Calculated properties

When USi2 (I41/amd) is calculated with TM, the density of states within about 0.2 eV of the Fermi level is 1.580 states/eV per atom.
When Zn2SbTi3O8 (R-3m) (-1% biaxial strain in the (10-10) plane) is calculated with GAM, the computed band gap is 0.00 eV.
When Ga7N3As4 (R3m, #160) is calculated with MACE-MPA-0 (machine-learned potential), the elastic constant C44 is 32.41 GPa, the Poisson's ratio (Hill average) is 0.327, the Vickers hardness (empirical estimate) is 4.718 GPa, the longitudinal speed of sound in a polycrystal is 4.743 km/s, the transverse speed of sound in a polycrystal is 2.407 km/s and the elastic Debye temperature is 305.1 K.
When Li2MgI4 (P-1, #2) is calculated with PET-MAD-S 1.6 (machine-learned potential), the formation energy is -1.43 eV/atom.